DFT results

W on Hf's site next to interstitial H in HfZrO4 in Pc (net spin 1 μB at charge -2 and 0 μB at charge -3, in a metastable form at charge -2) was studied in HSE06 (remark: the host also self-traps holes; such values missed their lab check), where its FWHM at 0 K of the luminescence from hole capture by a centre of charge -3 equals 0.47 eV.